{"compound": "tetragonal NiPt₂V", "space_group": "I4/mmm", "method": "r2SCAN meta-GGA", "colour CIELAB (L*)": 85, "colour CIELAB (a*)": -1, "colour CIELAB (b*)": -3, "colour CIELAB (C*)": 3}
{"compound": "orthorhombic AuBa₃Bi₃", "space_group": "Imm2", "method": "r²SCAN+rVV10", "colour CIELAB (L*)": 72, "colour CIELAB (a*)": 2, "colour CIELAB (b*)": 1, "colour CIELAB (C*)": 2}
{"compound": "TiRe", "space_group": "Pm-3m", "method": "r2SCAN meta-GGA", "colour CIELAB (L*)": 73, "colour CIELAB (a*)": -1, "colour CIELAB (b*)": -2, "colour CIELAB (C*)": 3}
{"compound": "orthorhombic Ga₃Pd₂Sr₃", "space_group": "Cmcm", "method": "r2SCAN meta-GGA", "colour CIELAB (L*)": 80, "colour CIELAB (a*)": -1, "colour CIELAB (b*)": 6, "colour CIELAB (C*)": 6}
{"compound": "tetragonal In₃RuSc₄", "space_group": "P4/mmm", "method": "r2SCAN meta-GGA", "colour CIELAB (L*)": 78, "colour CIELAB (a*)": -2, "colour CIELAB (b*)": 2, "colour CIELAB (C*)": 3}
{"compound": "rhombohedral NSnTi₂", "space_group": "R3m", "method": "r2SCAN meta-GGA", "colour CIELAB (L*)": 76, "colour CIELAB (a*)": 0.00, "colour CIELAB (b*)": 2, "colour CIELAB (C*)": 2}
{"compound": "hexagonal AlB₆Cr₂", "space_group": "P6/mmm", "method": "r2SCAN meta-GGA", "colour CIELAB (L*)": 77, "colour CIELAB (a*)": -3, "colour CIELAB (b*)": 4, "colour CIELAB (C*)": 5}
{"compound": "tetragonal NpO₆PtRb₂", "space_group": "I4/mmm", "method": "r2SCAN meta-GGA", "colour CIELAB (L*)": 57, "colour CIELAB (a*)": 4, "colour CIELAB (b*)": 10, "colour CIELAB (C*)": 11}
{"compound": "monoclinic Au₂CaP", "space_group": "Cm", "method": "r2SCAN meta-GGA", "colour CIELAB (L*)": 66, "colour CIELAB (a*)": 0.00, "colour CIELAB (b*)": -18, "colour CIELAB (C*)": 18}
{"compound": "Zr8O3N2", "space_group": "C2/m", "method": "r2SCAN meta-GGA", "colour CIELAB (L*)": 74, "colour CIELAB (a*)": 0.00, "colour CIELAB (b*)": 2, "colour CIELAB (C*)": 2}
{"compound": "orthorhombic Au₅CaGa₂", "space_group": "Immm", "method": "r2SCAN meta-GGA", "colour CIELAB (L*)": 88, "colour CIELAB (a*)": -3, "colour CIELAB (b*)": 6, "colour CIELAB (C*)": 7}
{"compound": "orthorhombic Al₅HfRh₆", "space_group": "Cmmm", "method": "r2SCAN meta-GGA", "colour CIELAB (L*)": 72, "colour CIELAB (a*)": 1, "colour CIELAB (b*)": 3, "colour CIELAB (C*)": 3}